1. NiAl (Pm-3m), Zr randomly substituted for Al, 2.8 per 100 lattice sites, or 6% of the Al sites: DFT (PBEsol) density of states at the Fermi level 0.39 states/(eV atom)
2. Al3Hf (I4/mmm), free-standing 1.16 nm thick (101) film, D022 structure, 13 atomic layers, both faces Al-terminated and cut 0.90 Å above the next Al layer: PBEsol on rescaled r²SCAN geometries (remark: partly reconstructed from the ideal cut) density of states at the Fermi level 0.275 states/(eV atom)
3. non-crystalline Ni72Al18O10, melt-quenched, begun with parallel moments: DFT (PBEsol) (remark: its elements have begun to separate, so it may depend on the cell's size; a learned potential made the glass) N(EF) 1.2 states/(eV atom)
4. PdSi (Pnma), self-supporting film (orientation (010), thickness 0.17 nm), 1 atomic layer: r2SCAN meta-GGA (remark: as cut, the layer is separate chains rather than a bonded sheet; partly reconstructed from the ideal cut) density of states at the Fermi level 0.852 states/(eV atom)
5. Cu (Fm-3m), Ru randomly substituted for Cu, 12.0 per 100 lattice sites: r²SCAN on PBEsol geometries density of states at the Fermi level 0.49 states/(eV atom)
6. MoP (P-6m2), self-supporting film (orientation (10-10), thickness 0.84 nm), 6 atomic layers, unlike faces with the top one P-terminated, with 9.7 O atoms/nm² adsorbed in an ordered layer on the top face: r2SCAN meta-GGA DOS(EF) normalised by the number of atoms in the conductor 0.438 states/(eV atom)
7. Mo (Im-3m), Cr randomly substituted for Mo, 6.0 per 100 lattice sites, begun with parallel moments: DFT (PBEsol) density of states at the Fermi level 0.58 states/(eV atom)
8. Pt2Si (I4/mmm), free-standing wire, 0.63 nm across and running along [001],, 12 atoms per repeat, as Pt8Si4: PBEsol + non-self-consistent spin-orbit coupling on rescaled r²SCAN geometries density of states at the Fermi level 0.604 states/(eV atom)
9. CuAl2 (I4/mcm), self-supporting film (orientation (101), thickness 0.75 nm), 12 atomic layers, both faces Al-terminated and cut 0.34 Å above the next Cu layer, with 4.3 Cl atoms/nm² adsorbed in an ordered layer on the top face: RPBE on rescaled r²SCAN geometries DOS(EF) normalised by the number of atoms in the conductor 0.465 states/(eV atom)
10. HfN (Fm-3m), free-standing 0.9 nm thick (100) film, 4 atomic layers: PBEsol + non-self-consistent spin-orbit coupling on rescaled r²SCAN geometries density of states at the Fermi level 0.339 states/(eV atom)
11. TiSi2 (Fddd), Cr randomly substituted for Ti, 2.9 per 100 lattice sites, or 9% of the Ti sites: r²SCAN on PBEsol geometries density of states at the Fermi level 0.29 states/(eV atom)
12. Au (Fm-3m), self-supporting film (orientation (111), thickness 0.71 nm), 3 atomic layers, with 6.8 O atoms/nm² adsorbed in an ordered layer on the top face: PBEsol + non-self-consistent spin-orbit coupling on rescaled r²SCAN geometries (remark: partly reconstructed from the ideal cut) DOS(EF) normalised by the number of atoms in the conductor 0.286 states/(eV atom)